Compound & System & Method & Remark & Initial-state chemical shift of the O 1s binding energy from its mean in the defect-free film [eV] & O 1s binding energy shift without final-state effects, relative to the same atom in the absence of the defect [eV] \\
\hline
amorphous In-Ga-Zn-O (In:Ga:Zn = 1:4:1) & O atom (bonded to 2 Ga and 1 Zn; 2.88 Å from the defect) at an O vacancy (charge +2; the missing O was bonded to 3 Ga; nearest metals Ga at 2.4 Å, Ga at 2.7 Å, Ga at 2.9 Å, Ga at 3.3 Å and Ga at 3.5 Å) & DFT-r2SCAN & not checked against measurements; a learned potential made the glass; without the cell's charged background, about 0.2 eV higher per unit of positive charge; with the core hole its sign may differ & -0.07 & 0.24 \\
amorphous In-Ga mixed oxide with a molar In-to-Ga ratio of 1:5 & O atom (neighbours Ga at 1.93 Å (which has 5 O), Ga at 1.95 Å (5 O), In at 2.08 Å (5 O), Ga at 2.29 Å (5 O); 2.43 Å from the defect) at interstitial H (charge -1; as H on metal; nearest metals Ga at 1.5 Å, In at 2.2 Å, Ga at 2.7 Å, Ga at 3.1 Å and Ga at 3.2 Å) & DFT-r2SCAN & not checked against measurements; a learned potential made the glass; usually not the lowest form at this charge; without the cell's charged background, about 0.2 eV higher per unit of positive charge; with the core hole its sign may differ & -0.43 & -0.74 \\
amorphous Ga-Zn mixed oxide with a molar Ga-to-Zn ratio of 1:2 & O atom (bonded to 2 Ga and 2 Zn; 3.19 Å from the defect) at interstitial H (charge +1; as a hydroxyl; nearest metals Zn at 2.4 Å, Zn at 2.5 Å, Zn at 2.6 Å, Zn at 3.2 Å and Zn at 3.2 Å) & DFT-r2SCAN & not checked against measurements; a learned potential made the glass; without the cell's charged background, about 0.2 eV higher per unit of positive charge; with the core hole its sign may differ & 0.20 & -0.30 \\
low-density amorphous InGaZnO4 (5.53 g/cm³) & O atom (bonded to 1 In, 1 Ga and 1 Zn; 2.83 Å from the defect) (the higher in shift of 2 such) at an O vacancy holding two H (charge 0; as two H on metals; the missing O was bonded to 3 In and 1 Ga; nearest metals Ga at 1.9 Å, In at 2.3 Å, In at 2.4 Å, In at 2.8 Å and Zn at 3.3 Å) & DFT-r2SCAN & not checked against measurements; a learned potential made the glass; includes a lasting rearrangement of the glass; with the core hole its sign may differ & 0.18 & -0.01 \\
amorphous Ga-Zn oxide (Ga:Zn = 2:1) & O atom (neighbours Ga at 1.81 Å (which has 4 O), Ga at 1.81 Å (4 O); 2.63 Å from the defect) at an O vacancy with one H 3.4 Å away (charge +1; as H on metal; the missing O was bonded to 2 Ga and 1 Zn; the metals nearest to the vacant site are Ga at 1.7 Å, Ga at 2.0 Å, Zn at 2.1 Å, Ga at 3.3 Å and Zn at 3.4 Å) & DFT-r2SCAN & not checked against measurements; a learned potential made the glass; without the cell's charged background, about 0.2 eV higher per unit of positive charge; with the core hole its sign may differ & -0.63 & -0.93 \\
amorphous In-Ga-Zn oxide (In:Ga:Zn = 1:1:2) & O atom (bonded to 2 In and 2 Zn; 3.30 Å from the defect) at interstitial H (charge +1; as a hydroxyl; nearest metals Ga at 2.5 Å, In at 2.7 Å, Zn at 2.7 Å, Zn at 2.7 Å and Zn at 2.9 Å) & DFT-r2SCAN & not checked against measurements; a learned potential made the glass; without the cell's charged background, about 0.2 eV higher per unit of positive charge; with the core hole its sign may differ & -0.12 & 0.06 \\
amorphous In-Ga mixed oxide with a molar In-to-Ga ratio of 2:1 & O atom (bonded to 3 In and 1 Ga; 3.07 Å from the defect) at interstitial H (charge -1; as H on metal; nearest metals Ga at 1.8 Å, In at 1.9 Å, Ga at 2.5 Å, Ga at 2.9 Å and Ga at 3.1 Å) & DFT-r2SCAN & not checked against measurements; a learned potential made the glass; usually not the lowest form at this charge; without the cell's charged background, about 0.2 eV higher per unit of positive charge; with the core hole its sign may differ & 0.37 & 0.13 \\
amorphous Ga-Zn mixed oxide with a molar Ga-to-Zn ratio of 5:1 & O atom (bonded to 3 Ga; 2.67 Å from the defect) at an O vacancy holding one H (charge -1; as H on metal; the missing O was bonded to 2 Ga and 1 Zn; nearest metals Ga at 1.4 Å, Ga at 1.8 Å, Zn at 2.8 Å, Ga at 3.2 Å and Ga at 3.3 Å) & DFT-r2SCAN & not checked against measurements; a learned potential made the glass; metals trap two of the electrons; without the cell's charged background, about 0.2 eV higher per unit of positive charge; with the core hole its sign may differ & 0.54 & -0.03 \\
amorphous In-Ga oxide (In:Ga = 3:1) & O atom (bonded to 3 In; 3.55 Å from the defect) at an O vacancy holding one H (charge +1; as H on metal; the missing O was bonded to 4 In; nearest metals In at 1.9 Å, In at 2.3 Å, In at 2.6 Å, In at 2.8 Å and In at 3.3 Å) & DFT-r2SCAN & not checked against measurements; a learned potential made the glass; without the cell's charged background, about 0.2 eV higher per unit of positive charge; with the core hole its sign may differ & 0.19 & 0.17 \\
amorphous In-Ga-Zn oxide (In:Ga:Zn = 4:1:1) & O atom (bonded to 2 In and 1 Ga; 3.35 Å from the defect) at an O vacancy (charge 0; the missing O was bonded to 4 In; nearest metals In at 1.6 Å, In at 1.9 Å, In at 2.0 Å, In at 2.7 Å and In at 3.6 Å) & DFT-r2SCAN & not checked against measurements; a learned potential made the glass; with the core hole its sign may differ & 0.16 & -0.05 \\
amorphous In-Ga-Zn-O (In:Ga:Zn = 2:3:1) & O atom (of a hydroxyl; neighbours Ga at 1.88 Å (which has 4 O), In at 2.15 Å (6 O); H at 0.975 Å; 0.98 Å from the defect) at interstitial H (charge +1; as a hydroxyl; nearest metals Ga at 2.4 Å, Ga at 2.6 Å, In at 2.7 Å, Ga at 2.8 Å and Ga at 3.0 Å) & DFT-r2SCAN & not checked against measurements; a learned potential made the glass; without the cell's charged background, about 0.2 eV higher per unit of positive charge; with the core hole its sign may differ & 1.07 & 1.05 \\
amorphous In-Ga mixed oxide with a molar In-to-Ga ratio of 1:2 & O atom (bonded to 2 In and 1 Ga; 2.37 Å from the defect) at an O vacancy holding two H (charge +2; as one H on metal and a hydroxyl; the missing O was bonded to 2 In and 1 Ga; nearest metals Ga at 1.9 Å, In at 2.3 Å, In at 2.4 Å, In at 3.4 Å and Ga at 3.5 Å) & DFT-r2SCAN & not checked against measurements; a learned potential made the glass; includes a lasting rearrangement of the glass; without the cell's charged background, about 0.2 eV higher per unit of positive charge; with the core hole its sign may differ & -0.02 & 0.12 \\
amorphous Ga-Zn mixed oxide with a molar Ga-to-Zn ratio of 1:1 & O atom (bonded to 1 Ga and 3 Zn; 2.94 Å from the defect) at interstitial H (charge -1; as a hydroxyl; nearest metals Ga at 2.5 Å, Ga at 2.6 Å, Zn at 2.6 Å, Zn at 2.9 Å and Zn at 3.4 Å) & DFT-r2SCAN & not checked against measurements; a learned potential made the glass; metals trap two of the electrons; includes a lasting rearrangement of the glass; without the cell's charged background, about 0.2 eV higher per unit of positive charge; with the core hole its sign may differ & 0.36 & 0.16 \\
amorphous In-Ga-Zn oxide (In:Ga:Zn = 3:1:1) & O atom (neighbours Zn at 1.91 Å (which has 4 O), In at 2.04 Å (4 O), In at 2.11 Å (5 O); 2.33 Å from the defect) at an O vacancy (charge 0; the missing O was bonded to 2 In and 2 Zn; nearest metals Zn at 1.5 Å, In at 1.9 Å, In at 2.3 Å, Zn at 2.3 Å and Zn at 3.5 Å) & DFT-r2SCAN & not checked against measurements; a learned potential made the glass; it may ionize in a larger cell; with the core hole its sign may differ & 0.35 & 0.43 \\
amorphous In-Ga-Zn-O (In:Ga:Zn = 1:3:6) & O atom (bonded to 1 Ga and 2 Zn; 2.38 Å from the defect) at an O vacancy (charge +2; the missing O was bonded to 2 Ga and 1 Zn; nearest metals Ga at 1.8 Å, Zn at 1.9 Å, Ga at 2.7 Å, In at 3.1 Å and Zn at 3.1 Å) & DFT-r2SCAN & not checked against measurements; a learned potential made the glass; without the cell's charged background, about 0.2 eV higher per unit of positive charge; with the core hole its sign may differ & -0.04 & -0.08 \\
am-Ga2O3 & O atom (bonded to 4 Ga; 3.53 Å from the defect) at an O vacancy with one H 2.9 Å away (charge -1; as H on metal; the missing O was bonded to 3 Ga; the metals nearest to the vacant site are Ga at 1.3 Å, Ga at 1.6 Å, Ga at 2.6 Å, Ga at 3.5 Å and Ga at 3.5 Å) & DFT-r2SCAN & not checked against measurements; a learned potential made the glass; metals trap two of the electrons; without the cell's charged background, about 0.2 eV higher per unit of positive charge; with the core hole its sign may differ & 0.58 & -0.02 \\